DFT results

With harmonic transition-state theory on rev-vdW-DF2, we obtain for the reaction Hf(cyclo[CCHCHCHCH])Cp(NH)* → HfCp(NH)* + cyclo[CCHCHCHCH]* on Hf/N-terminated HfN(100) (remark: this method missed its lab check on barriers) a log10 of the forward rate constant in s⁻¹ (200 °C) of -1.0, a log10 of the forward rate constant in s⁻¹ (300 °C) of 1.3, a log10 of the forward rate constant in s⁻¹ (400 °C) of 3.0 and a log10 of the backward rate constant in s⁻¹ (300 °C, per site at unit coverages) of 9.8.
With HSE06 on r2SCAN geometries, we obtain for an O atom (bonded to 2 Ga and 1 Zn; 2.68 Å from the defect) at an O vacancy holding one H (charge +1; as H on metal; the missing O was bonded to 2 Ga and 1 Zn; nearest metals Ga at 1.7 Å, Zn at 2.0 Å, Ga at 2.5 Å, Ga at 2.8 Å and Ga at 3.2 Å) in amorphous Ga-Zn oxide (Ga:Zn = 5:1) (remark: such values missed their lab check; a learned potential made the glass) a quadrupole coupling C_Q of ¹⁷O of 5.86 MHz.
With r2SCAN+rVV10, we obtain for the ligand transfer F* + AlCl(CH3)2 → CH3* + AlFCl(CH3), which hands CH3 to a top Zr atom (originally bonded to 5 F and 3 O; already with 2 CH3 in place of as many F) on m-ZrO<sub>2</sub>(-111) fluorinated to 18.0 F per nm² (1.33 nm² supercell) (remark: the starting surface has a lower form; the surface is metastable, as it has a lower form) a Bader charge of the reacting Zr atom at the transition state of 2.44 e, a Bader charge of the reacting F atom at the transition state of -0.86 e, a Bader charge of the reacting Al atom at the transition state of 2.44 e and a Bader charge of the reacting C atom at the transition state of -0.44 e.
Calculations on HBr adsorbed on fluorinated rutile GeO2(110), with 5.6 terminal F and 5.6 bridging F per nm² (coverage 0.93 per nm², intact) with HSE06-D3//r2SCAN+rVV10 (remark: not checked against measurements; depends on the slab's thickness) yield an adsorption energy (negative if bound) of -0.29 eV.